Simulation summary

According to HSE06, the (101) surface of Zr3NbCu2 (P4/mmm) (9.3 Å film) (remark: doubtful: it includes the strain energy of another functional's geometry) has a specific surface energy of 1.91 J m⁻².
At the PBEsol level, the (11-20) face of rhombohedral Sn$_2$AuSb (R-3m, no. 166) (8.4 Å thick film) shows a specific surface energy of 0.60 J m⁻².
According to r2SCAN, the (10-11) surface of AlB2-type ZrB2 (P6/mmm) (6.5 Å film) has a specific surface energy of 2.92 J m⁻².
At the r2SCAN level, the (110) face of monoclinic NiPt$_3$Ta (C2/c, no. 15) (8.5 Å thick film) shows a specific surface energy of 2.36 J m⁻².
According to r2SCAN+D3(BJ)-ATM+SOC, the (100) face of tetragonal PdNbHf (P4/nmm, no. 129) (6.8 Å thick film) has a specific surface energy of 2.55 J m⁻².
At the PBEsol level, Nb2 O8 Ti1 W1 (100) (Cmmm) (6.8 Å film) shows a specific surface energy of 0.82 J m⁻².
At the MACE-MPA-0 (machine-learned potential) level, the (100) face of orthorhombic AgSrBa$_2$ (Pnma, no. 62) (12.7 Å thick film) shows a specific surface energy of 0.33 J m⁻².
According to PBEsol, the (001) face of orthorhombic La$_3$PSe$_2$ (Immm, no. 71) (19.2 Å thick film) has a specific surface energy of 0.82 J m⁻².